Relaxed structures from a DFT study of Ni on Zn's site in MgZnO2 (Pmc21)

They can include metastable forms and reference structures, such as a clean host or a free molecule. Learned potentials proposed many of the starting structures, and made any amorphous part.

A periodic cell (Mg16NiO32Zn15, charge +2), relaxed in DD-RSH-CAM with forces of up to 0.17 eV/Å left:
64
Lattice="-6.5291 5.614 5.1527 -6.5291 5.614 -5.1527 -6.5291 -5.614 5.1527" pbc="T T T"
Mg -6.507 4.599 -2.609
O -4.898 3.737 -1.983
O -8.151 3.77 -2.005
O -9.771 6.527 -1.97
Mg -9.74 0.913 0.031
Mg -6.519 0.948 -0.012
Mg -3.278 0.948 -0.012
Zn -4.899 3.729 0.013
Zn -8.141 3.751 -0.021
Zn -11.428 3.87 -0.004
Mg -9.785 6.573 0.002
Zn -11.428 9.332 -0.026
O -4.898 1.848 0.592
O -8.156 1.863 0.585
O -13.075 4.689 0.593
O -9.78 4.689 0.594
O -6.526 4.71 0.604
O -11.428 7.459 0.578
O -13.053 10.298 0.601
O -11.427 1.863 0.921
Mg -9.817 -1.016 2.543
Zn -14.774 1.924 2.535
Zn -8.081 1.922 2.535
Mg -13.11 4.689 2.541
Mg -9.747 4.689 2.542
Mg -6.538 -0.949 2.572
Mg -3.259 -0.949 2.571
Zn -4.898 1.861 2.576
Mg -16.335 4.675 2.589
Mg -6.521 4.674 2.588
Zn -14.696 7.486 2.585
Zn -11.427 7.466 2.567
Ni -11.425 1.896 2.666
O -8.174 -1.846 3.148
O -12.887 0.976 3.077
O -9.966 0.97 3.077
O -11.432 3.646 3.054
O -4.899 3.748 3.148
O -4.898 -1.87 3.189
O -6.553 0.914 3.183
O -14.69 3.756 3.162
O -8.167 3.755 3.161
O -13.063 6.521 3.173
O -9.792 6.521 3.174
O -16.348 6.552 3.222
Zn -8.186 -1.863 5.132
Mg -6.586 -4.7 5.184
Mg -13.058 0.942 5.189
Mg -9.796 0.94 5.188
Mg -6.542 0.96 5.155
Zn -14.694 3.737 5.156
Zn -8.161 3.738 5.155
Zn -11.428 3.762 5.217
O -8.17 -3.751 5.738
O -14.67 1.851 5.732
O -11.426 1.862 5.691
O -8.185 1.852 5.732
O -13.052 4.686 5.74
O -9.804 4.685 5.739
O -9.801 -0.905 5.758
O -16.332 4.683 5.753
Zn -14.688 1.871 7.738
Zn -11.427 1.873 7.72
O -13.036 0.937 8.375

A periodic cell (Mg16NiO32Zn15, charge +2, net moment 4 μB), relaxed in DD-RSH-CAM with forces of up to 0.11 eV/Å left:
64
Lattice="-6.5291 5.614 5.1527 -6.5291 5.614 -5.1527 -6.5291 -5.614 5.1527" pbc="T T T"
Mg -6.518 4.637 -2.575
O -8.157 3.769 -1.996
O -4.898 3.752 -1.986
O -9.779 6.519 -1.965
Zn -11.428 4.137 -0.153
Mg -9.665 0.877 -0.06
Mg -6.508 0.964 -0.008
Mg -3.288 0.964 -0.008
Zn -8.146 3.744 -0.014
Zn -4.899 3.738 0.005
Mg -9.773 6.601 0.003
Zn -11.428 9.342 -0.004
O -8.156 1.862 0.59
O -4.898 1.864 0.601
O -13.065 4.7 0.609
O -9.79 4.7 0.609
O -6.535 4.692 0.601
O -11.428 7.456 0.577
O -13.055 10.311 0.617
O -11.428 1.584 0.829
Mg -6.56 -0.941 2.533
Mg -3.237 -0.941 2.533
Mg -9.808 -0.976 2.578
Zn -14.734 1.897 2.565
Zn -8.121 1.897 2.565
Zn -4.899 1.864 2.586
Mg -13.084 4.671 2.576
Mg -9.771 4.671 2.576
Mg -6.516 4.653 2.566
Zn -14.673 7.495 2.575
Zn -11.427 7.481 2.569
Ni -11.428 1.833 2.787
O -4.898 -1.852 3.132
O -11.427 3.626 3.101
O -8.169 -1.845 3.157
O -6.547 0.905 3.188
O -12.973 0.966 3.192
O -9.882 0.966 3.191
O -4.899 3.746 3.169
O -14.695 3.757 3.159
O -8.16 3.757 3.159
O -16.332 6.543 3.164
O -13.055 6.522 3.178
O -9.8 6.522 3.178
Mg -6.661 -4.737 5.092
Zn -8.18 -1.87 5.138
Zn -14.692 3.739 5.148
Zn -8.164 3.739 5.148
Mg -13.072 0.938 5.214
Mg -9.783 0.937 5.214
Mg -6.553 0.987 5.156
Zn -11.428 3.771 5.193
O -8.17 -3.752 5.743
O -14.682 1.868 5.742
O -11.427 1.868 5.685
O -8.174 1.868 5.742
O -13.059 4.7 5.724
O -9.796 4.7 5.724
O -9.791 -0.922 5.754
O -16.33 4.697 5.769
Mg -9.81 -0.961 7.719
Zn -14.711 1.881 7.727
Zn -11.428 1.862 7.695
O -13.052 0.929 8.317

A periodic cell (Mg16NiO32Zn15, charge +1, net moment 3 μB), relaxed in DD-RSH-CAM:
64
Lattice="-6.5291 5.614 5.1527 -6.5291 5.614 -5.1527 -6.5291 -5.614 5.1527" pbc="T T T"
Mg -6.515 4.651 -2.585
O -8.151 3.77 -1.997
O -4.898 3.754 -1.986
O -9.777 6.526 -1.972
Mg -9.782 0.939 0
Mg -6.527 0.952 -0.001
Mg -3.27 0.952 -0.001
Zn -8.16 3.746 -0.004
Zn -4.899 3.742 0.009
Zn -11.428 3.775 -0.005
Mg -9.795 6.562 0.003
Zn -11.428 9.353 -0.005
O -8.168 1.856 0.586
O -4.899 1.857 0.592
O -13.057 4.687 0.609
O -9.798 4.687 0.609
O -6.534 4.705 0.595
O -11.428 7.468 0.581
O -13.059 10.313 0.608
O -11.428 1.855 0.721
Mg -9.811 -0.963 2.568
Mg -6.534 -0.954 2.569
Mg -3.263 -0.954 2.569
Zn -14.718 1.893 2.563
Ni -11.427 1.865 2.579
Zn -8.137 1.893 2.563
Zn -4.899 1.867 2.582
Mg -13.078 4.665 2.57
Mg -9.777 4.665 2.57
Mg -6.525 4.672 2.572
Zn -14.686 7.486 2.577
Zn -11.427 7.482 2.572
O -12.952 0.981 3.144
O -9.903 0.981 3.144
O -11.428 3.634 3.115
O -4.899 -1.864 3.172
O -8.175 -1.844 3.155
O -6.549 0.912 3.181
O -14.695 3.758 3.162
O -8.161 3.758 3.162
O -4.899 3.756 3.158
O -16.33 6.544 3.192
O -13.055 6.519 3.18
O -9.8 6.519 3.18
Zn -8.166 -1.868 5.148
Mg -6.544 -4.675 5.153
Mg -6.531 0.948 5.155
Mg -13.053 0.953 5.172
Mg -9.802 0.954 5.172
Zn -14.696 3.743 5.156
Zn -11.428 3.743 5.183
Zn -8.159 3.743 5.156
O -8.159 -3.757 5.739
O -9.792 -0.908 5.748
O -14.685 1.852 5.731
O -11.428 1.861 5.729
O -8.17 1.852 5.731
O -13.051 4.69 5.744
O -9.804 4.691 5.744
O -16.326 4.699 5.761
Mg -9.801 -0.942 7.725
Zn -14.698 1.872 7.73
Zn -11.427 1.869 7.722
O -13.054 0.93 8.345

A periodic cell (Mg16NiO32Zn15, net moment 2 μB), relaxed in DD-RSH-CAM:
64
Lattice="-6.5291 5.614 5.1527 -6.5291 5.614 -5.1527 -6.5291 -5.614 5.1527" pbc="T T T"
Mg -9.794 4.668 -2.573
Mg -6.526 4.658 -2.585
O -4.899 3.75 -1.993
O -8.162 3.759 -1.995
O -9.793 6.535 -1.97
Mg -13.053 0.95 0.012
Mg -9.802 0.949 0.009
Mg -6.532 0.953 0
Mg -3.264 0.953 -0.001
Zn -11.428 3.741 0.002
Zn -8.163 3.743 -0.002
Zn -4.899 3.742 0
Mg -9.795 6.566 -0.002
Zn -11.428 9.353 -0.004
O -11.426 1.86 0.604
O -8.166 1.856 0.583
O -4.898 1.855 0.585
O -13.063 4.698 0.6
O -9.793 4.699 0.602
O -6.531 4.693 0.609
O -11.427 7.468 0.588
O -13.06 10.303 0.598
Mg -9.8 -0.957 2.568
Mg -6.532 -0.947 2.58
Zn -14.686 1.865 2.575
Ni -11.425 1.878 2.601
Zn -8.165 1.864 2.574
Zn -4.898 1.867 2.575
Mg -16.325 4.662 2.581
Mg -13.065 4.679 2.569
Mg -9.793 4.682 2.571
Mg -6.532 4.663 2.58
Zn -14.7 7.486 2.578
Zn -11.429 7.478 2.581
O -8.163 -1.856 3.157
O -4.898 -1.858 3.158
O -13.059 0.9 3.179
O -9.792 0.897 3.178
O -6.531 0.92 3.183
O -14.687 3.756 3.156
O -11.43 3.8 3.163
O -8.17 3.755 3.156
O -4.9 3.754 3.157
O -16.331 6.532 3.184
O -13.07 6.538 3.182
O -9.787 6.54 3.181
Zn -8.165 -1.872 5.15
Mg -13.062 0.941 5.149
Mg -9.792 0.939 5.149
Mg -6.53 0.952 5.152
Zn -14.69 3.742 5.15
Zn -8.167 3.744 5.151
Zn -11.429 3.768 5.158
O -8.161 -3.757 5.736
O -14.688 1.854 5.736
O -11.427 1.865 5.711
O -8.167 1.855 5.735
O -9.796 -0.921 5.764
O -16.324 4.689 5.751
O -13.066 4.701 5.763
O -9.792 4.702 5.763
Zn -14.682 1.871 7.732
Zn -11.427 1.87 7.716
O -13.052 0.917 8.339

A periodic cell (Mg16NiO32Zn15, charge -1, net moment 3 μB), relaxed in DD-RSH-CAM with forces of up to 0.26 eV/Å left:
64
Lattice="-6.5291 5.614 5.1527 -6.5291 5.614 -5.1527 -6.5291 -5.614 5.1527" pbc="T T T"
Mg -6.529 4.657 -2.595
O -8.161 3.754 -2.007
O -4.899 3.752 -2.005
O -9.794 6.53 -1.985
Mg -3.264 0.949 -0.014
Mg -9.805 0.951 0.003
Mg -6.536 0.952 -0.01
Zn -11.426 3.742 -0.005
Zn -8.159 3.746 -0.014
Zn -4.897 3.746 -0.011
Mg -9.793 6.56 -0.017
Zn -11.422 9.356 -0.011
O -11.433 1.856 0.603
O -8.167 1.859 0.576
O -4.898 1.855 0.57
O -13.057 4.7 0.594
O -9.79 4.696 0.592
O -6.529 4.695 0.604
O -11.426 7.465 0.57
O -13.056 10.305 0.591
Mg -9.797 -0.952 2.562
Mg -3.263 -0.95 2.568
Mg -6.53 -0.946 2.567
Zn -14.69 1.862 2.563
Ni -11.451 1.883 2.6
Zn -8.176 1.863 2.567
Zn -4.902 1.865 2.564
Mg -13.063 4.686 2.561
Mg -9.783 4.681 2.558
Mg -6.529 4.661 2.571
Zn -14.703 7.481 2.565
Zn -11.426 7.479 2.565
O -8.16 -1.855 3.15
O -4.898 -1.861 3.148
O -14.686 3.755 3.144
O -11.42 3.809 3.145
O -8.165 3.753 3.146
O -4.896 3.753 3.148
O -13.05 0.899 3.164
O -9.808 0.903 3.16
O -6.538 0.919 3.17
O -16.333 6.531 3.181
O -13.067 6.542 3.174
O -9.789 6.538 3.171
Mg -6.525 -4.668 5.146
Zn -8.161 -1.867 5.145
Mg -13.065 0.937 5.138
Mg -9.794 0.943 5.126
Mg -6.531 0.948 5.138
Zn -14.692 3.745 5.141
Zn -8.162 3.745 5.141
Zn -11.426 3.764 5.143
O -8.161 -3.758 5.724
O -14.689 1.854 5.723
O -11.43 1.86 5.699
O -8.167 1.854 5.72
O -16.323 4.697 5.747
O -9.795 -0.915 5.752
O -13.062 4.702 5.751
O -9.791 4.7 5.752
Mg -9.795 -0.947 7.722
Zn -14.687 1.871 7.719
Zn -11.425 1.868 7.704
O -13.052 0.916 8.325

A periodic cell (Mg16NiO32Zn15, charge -2), relaxed in DD-RSH-CAM:
64
Lattice="-6.5291 5.614 5.1527 -6.5291 5.614 -5.1527 -6.5291 -5.614 5.1527" pbc="T T T"
Mg -9.791 4.69 -2.575
Mg -6.557 4.66 -2.581
O -8.189 3.717 -2.005
O -4.92 3.702 -2.029
O -9.854 6.564 -2.005
Mg -9.793 6.582 -0.052
Mg -9.791 0.943 -0.008
Mg -6.529 0.921 -0.033
Mg -3.279 0.937 -0.023
Zn -8.158 3.744 -0.019
Zn -4.901 3.741 -0.043
Zn -11.417 3.751 0.015
Zn -11.451 9.366 -0.018
O -11.443 1.854 0.105
O -8.139 1.847 0.544
O -4.911 1.851 0.546
O -11.442 7.464 0.548
O -13.088 4.716 0.563
O -9.77 4.737 0.567
O -6.512 4.67 0.589
O -13.078 10.284 0.601
Mg -9.823 -0.999 2.537
Zn -4.936 1.875 2.541
Mg -13.096 4.659 2.528
Mg -9.752 4.654 2.546
Mg -6.48 4.699 2.537
Zn -11.443 7.436 2.541
Mg -6.549 -0.929 2.552
Zn -14.676 1.849 2.561
Zn -8.242 1.919 2.559
Zn -14.701 7.469 2.564
O -8.171 -1.874 3.13
O -4.91 -1.765 3.141
O -6.569 0.95 3.139
Ni -10.729 2.264 3.061
O -14.707 3.748 3.137
O -8.061 3.829 3.142
O -4.887 3.757 3.143
O -11.468 3.92 3.135
O -9.736 0.755 3.234
O -16.273 6.479 3.161
O -13.07 6.519 3.157
O -9.805 6.535 3.163
O -13.297 0.782 3.266
Mg -6.558 -4.683 5.145
Zn -8.171 -1.873 5.117
Mg -13.06 0.951 5.144
Mg -6.553 0.955 5.102
Zn -14.677 3.739 5.124
Zn -8.2 3.726 5.108
Mg -9.841 0.962 5.203
Zn -11.396 3.666 5.155
O -8.192 -3.752 5.709
O -8.158 1.847 5.737
O -14.717 1.873 5.732
O -16.327 4.667 5.727
O -13.053 4.68 5.74
O -9.805 -0.948 5.752
O -9.789 4.714 5.771
O -11.475 1.815 5.927
Mg -9.791 -0.966 7.708
Zn -14.7 1.856 7.707
Zn -11.439 1.887 7.946
O -13.129 0.897 8.327

A periodic cell (Mg16NiO32Zn15, charge -2), relaxed in DD-RSH-CAM with forces of up to 0.12 eV/Å left:
64
Lattice="-6.5291 5.614 5.1527 -6.5291 5.614 -5.1527 -6.5291 -5.614 5.1527" pbc="T T T"
Mg -6.524 4.677 -2.59
O -4.899 3.741 -2.01
O -8.165 3.754 -2.011
O -9.801 6.542 -1.988
Mg -6.531 0.941 -0.023
Mg -3.266 0.945 -0.021
Mg -13.043 0.959 0.005
Mg -9.8 0.95 -0.003
Zn -11.428 3.749 -0.003
Zn -8.163 3.749 -0.016
Zn -4.9 3.748 -0.017
Mg -9.788 6.572 -0.025
Zn -11.432 9.365 -0.01
O -11.416 1.877 0.367
O -8.152 1.858 0.564
O -4.9 1.853 0.559
O -13.073 4.717 0.586
O -9.785 4.718 0.59
O -6.528 4.691 0.605
O -11.429 7.469 0.564
O -13.066 10.306 0.59
Mg -9.79 -0.969 2.553
Mg -6.534 -0.94 2.567
Mg -3.262 -0.937 2.563
Zn -8.178 1.847 2.562
Zn -14.665 1.86 2.564
Zn -4.895 1.868 2.555
Mg -13.072 4.679 2.554
Mg -9.807 4.677 2.559
Mg -6.544 4.655 2.566
Zn -14.705 7.487 2.557
Zn -11.432 7.468 2.562
Ni -11.407 1.868 2.741
O -8.152 -1.878 3.143
O -4.897 -1.824 3.133
O -8.177 3.748 3.141
O -14.7 3.759 3.141
O -4.906 3.756 3.147
O -9.679 0.815 3.215
O -13.145 0.859 3.217
O -6.515 0.925 3.164
O -11.445 3.907 3.184
O -16.303 6.511 3.169
O -13.077 6.547 3.164
O -9.788 6.544 3.167
Zn -8.165 -1.866 5.135
Mg -9.81 0.943 5.139
Mg -13.043 0.952 5.141
Mg -6.538 0.955 5.126
Zn -14.683 3.745 5.134
Zn -11.432 3.737 5.13
Zn -8.172 3.748 5.138
O -8.17 -3.756 5.716
O -14.689 1.86 5.725
O -8.166 1.86 5.719
O -16.32 4.683 5.737
O -9.8 -0.929 5.758
O -11.425 1.863 5.788
O -13.07 4.704 5.759
O -9.79 4.706 5.754
Mg -9.801 -0.953 7.718
Zn -14.681 1.858 7.714
Zn -11.427 1.871 7.789
O -13.078 0.892 8.326

A periodic cell (Mg16NiO32Zn15, charge +2, net moment 2 μB), relaxed in DD-RSH-CAM with forces of up to 0.22 eV/Å left:
64
Lattice="-6.5291 5.614 5.1527 -6.5291 5.614 -5.1527 -6.5291 -5.614 5.1527" pbc="T T T"
Mg -6.516 4.666 -2.585
O -8.168 3.796 -1.995
O -4.891 3.777 -1.987
O -9.784 6.547 -1.966
Mg -9.789 0.935 0.006
Mg -3.264 0.949 0.011
Zn -4.896 3.744 0.017
Zn -11.417 3.767 -0.013
Zn -8.162 3.757 0.015
Mg -9.786 6.56 -0.003
Zn -11.429 9.374 -0.022
Mg -6.523 0.939 0.186
O -8.173 1.86 0.58
O -4.887 1.86 0.606
O -13.058 4.687 0.593
O -9.803 4.689 0.608
O -6.533 4.7 0.587
O -11.431 7.474 0.57
O -13.058 10.309 0.614
O -11.429 1.853 0.716
Mg -13.068 4.524 2.519
Zn -11.264 7.593 2.497
Zn -15.016 7.679 2.453
Mg -6.534 -0.982 2.594
Mg -9.79 -0.944 2.563
Mg -3.294 -0.902 2.572
Zn -14.723 1.886 2.565
Ni -11.42 1.851 2.572
Zn -8.15 1.899 2.568
Zn -4.891 1.888 2.599
Mg -9.783 4.66 2.564
Mg -6.529 4.674 2.564
O -12.95 0.983 3.143
O -9.892 0.979 3.138
O -11.421 3.621 3.119
O -8.181 -1.857 3.157
O -4.885 -1.88 3.17
O -6.552 0.91 3.151
O -14.696 3.754 3.165
O -8.165 3.758 3.152
O -4.903 3.768 3.155
O -16.335 6.537 3.193
O -9.804 6.52 3.181
O -12.847 6.392 3.286
Zn -8.177 -1.879 5.136
Mg -9.809 0.931 5.143
Mg -6.526 0.943 5.129
Zn -8.149 3.777 5.128
Mg -6.546 -4.678 5.155
Mg -13.056 0.951 5.168
Zn -14.697 3.734 5.166
Zn -11.422 3.731 5.193
O -8.156 -3.758 5.748
O -9.789 -0.913 5.747
O -14.687 1.848 5.733
O -11.417 1.848 5.733
O -8.167 1.852 5.731
O -16.325 4.698 5.76
O -13.047 4.666 5.772
O -9.799 4.683 5.752
Mg -9.8 -0.956 7.719
Zn -14.691 1.857 7.731
Zn -11.484 1.859 7.717
O -13.062 0.916 8.353

A periodic cell (Mg16NiO32Zn15, charge +4, net moment 6 μB), relaxed in DD-RSH-CAM with forces of up to 0.12 eV/Å left:
64
Lattice="-6.5291 5.614 5.1527 -6.5291 5.614 -5.1527 -6.5291 -5.614 5.1527" pbc="T T T"
Mg -6.433 4.723 -2.626
O -8.152 3.746 -2.268
O -4.907 3.762 -1.99
O -9.792 6.518 -1.967
Mg -9.799 1.089 -0.05
Zn -11.727 9.155 -0.11
Mg -6.527 0.964 -0.013
Mg -3.275 0.968 -0.014
Zn -4.91 3.716 0.009
Zn -11.433 3.777 -0.008
Mg -9.807 6.544 -0.006
Zn -8.157 3.757 0.494
O -8.164 1.852 0.61
O -4.904 1.856 0.593
O -13.057 4.669 0.637
O -9.814 4.688 0.634
O -6.517 4.709 0.605
O -11.441 7.434 0.588
O -13.06 10.321 0.585
O -11.433 1.869 0.72
Mg -6.426 -0.891 2.512
Mg -3.357 -0.896 2.504
Zn -14.678 7.337 2.512
Zn -14.716 1.815 2.59
Ni -11.431 1.897 2.576
Zn -8.134 1.853 2.621
Zn -4.889 1.865 2.555
Mg -13.025 4.686 2.608
Mg -9.828 4.683 2.614
Mg -6.484 4.711 2.595
Zn -11.431 7.489 2.58
Mg -9.879 -0.884 2.722
O -8.158 -1.873 2.905
O -12.942 0.984 3.145
O -11.431 3.642 3.138
O -14.697 3.75 3.064
O -8.151 3.773 3.078
O -4.893 -1.851 3.175
O -6.531 0.912 3.189
O -9.909 1.01 3.169
O -4.889 3.754 3.178
O -16.341 6.548 3.18
O -13.048 6.53 3.182
O -9.811 6.534 3.177
Zn -14.56 3.658 5.035
Mg -6.536 -4.651 5.138
Zn -8.208 3.751 5.101
Mg -13.038 0.944 5.16
Mg -6.546 0.896 5.154
Mg -9.809 0.982 5.187
Zn -11.419 3.732 5.176
Zn -8.169 -1.886 5.626
O -9.795 -0.905 5.718
O -14.69 1.846 5.699
O -11.438 1.867 5.728
O -8.155 1.87 5.701
O -13.066 4.694 5.718
O -9.807 4.703 5.711
O -8.157 -3.776 5.75
O -16.107 4.82 5.857
Mg -9.837 -0.921 7.732
Zn -14.697 1.711 7.672
Zn -11.434 1.896 7.698
O -13.041 0.947 8.341

A periodic cell (Mg16NiO32Zn15, charge +4, net moment 4 μB), relaxed in HSE06:
64
Lattice="-6.5291 5.614 5.1527 -6.5291 5.614 -5.1527 -6.5291 -5.614 5.1527" pbc="T T T"
Mg -9.79 4.65 -2.573
Mg -6.524 4.657 -2.582
O -4.895 3.745 -1.991
O -8.147 3.756 -1.969
O -9.778 6.533 -1.97
Mg -13.066 0.955 0.029
Mg -9.782 0.955 0.032
Zn -11.423 3.738 -0.003
Zn -8.149 3.725 -0.004
Zn -4.897 3.764 -0.025
Mg -9.781 6.576 0.002
Mg -6.534 0.963 0.051
Mg -3.257 0.962 0.056
Zn -11.425 9.329 0.107
O -8.17 1.879 0.606
O -13.045 4.676 0.629
O -9.808 4.678 0.623
O -6.533 4.7 0.602
O -11.424 7.463 0.599
O -13.039 10.292 0.571
O -11.425 1.862 0.716
O -4.897 1.923 0.657
Mg -9.798 -0.955 2.569
Mg -6.532 -0.962 2.58
Zn -4.897 1.784 2.61
Zn -14.702 1.89 2.576
Ni -11.425 1.866 2.593
Zn -8.145 1.893 2.577
Mg -13.058 4.638 2.627
Mg -9.792 4.639 2.62
Mg -16.27 4.678 2.592
Mg -6.578 4.676 2.591
Zn -14.682 7.508 2.582
Zn -11.419 7.497 2.577
O -12.965 0.967 3.143
O -9.884 0.969 3.143
O -8.176 -1.858 3.183
O -4.897 -1.88 3.203
O -6.544 0.919 3.187
O -11.424 3.638 3.151
O -14.683 3.744 3.183
O -8.168 3.748 3.184
O -4.895 3.731 3.168
O -13.034 6.541 3.201
O -9.806 6.543 3.201
O -16.325 6.557 3.198
Zn -8.173 -1.89 5.148
Mg -13.057 0.98 5.16
Mg -9.795 0.982 5.161
Mg -6.541 0.963 5.159
Zn -14.672 3.734 5.162
Zn -11.425 3.742 5.203
Zn -8.178 3.735 5.163
O -16.34 4.677 5.723
O -8.149 -3.735 5.756
O -9.787 -0.914 5.754
O -14.689 1.858 5.773
O -11.426 1.862 5.757
O -8.163 1.86 5.773
O -13.049 4.695 5.754
O -9.802 4.694 5.754
Zn -14.701 1.891 7.737
Zn -11.426 1.888 7.715
O -13.055 0.941 8.349

A periodic cell (Mg16NiO32Zn15, charge +2, net moment 2 μB), relaxed in HSE06:
64
Lattice="-6.5291 5.614 5.1527 -6.5291 5.614 -5.1527 -6.5291 -5.614 5.1527" pbc="T T T"
Mg -6.52 4.652 -2.584
O -4.9 3.741 -1.983
O -8.152 3.75 -1.993
O -9.778 6.527 -1.98
Mg -13.073 0.95 0.014
Mg -9.782 0.951 0.013
Mg -6.527 0.959 0.018
Mg -3.271 0.959 0.022
Zn -8.16 3.747 -0.005
Zn -4.899 3.741 0.011
Zn -11.429 3.776 -0.006
Mg -9.795 6.566 -0.004
Zn -11.427 9.352 -0.01
O -8.165 1.866 0.589
O -4.9 1.865 0.596
O -13.059 4.685 0.605
O -9.797 4.686 0.601
O -6.533 4.705 0.587
O -11.428 7.479 0.597
O -13.055 10.311 0.602
O -11.427 1.864 0.702
Mg -9.808 -0.962 2.572
Mg -6.531 -0.956 2.571
Mg -3.264 -0.96 2.573
Zn -14.721 1.892 2.561
Ni -11.427 1.867 2.575
Zn -8.133 1.895 2.561
Zn -4.899 1.867 2.583
Mg -13.074 4.639 2.57
Mg -9.781 4.641 2.566
Mg -6.528 4.651 2.569
Zn -14.684 7.492 2.573
Zn -11.42 7.5 2.563
O -12.964 0.977 3.139
O -9.891 0.978 3.14
O -11.428 3.642 3.13
O -8.173 -1.86 3.159
O -4.9 -1.881 3.176
O -6.548 0.915 3.175
O -14.694 3.749 3.17
O -8.163 3.752 3.171
O -4.898 3.751 3.163
O -16.327 6.547 3.183
O -13.053 6.526 3.174
O -9.808 6.526 3.174
Zn -8.166 -1.867 5.149
Mg -6.532 0.95 5.149
Mg -13.057 0.961 5.162
Mg -9.798 0.962 5.165
Zn -14.701 3.744 5.154
Zn -11.427 3.739 5.182
Zn -8.156 3.742 5.157
O -8.16 -3.748 5.74
O -9.794 -0.909 5.738
O -14.689 1.863 5.747
O -11.429 1.866 5.744
O -8.166 1.862 5.749
O -13.053 4.686 5.738
O -9.803 4.685 5.74
O -16.329 4.698 5.757
Mg -9.798 -0.963 7.721
Zn -14.69 1.885 7.723
Zn -11.426 1.876 7.716
O -13.058 0.932 8.337
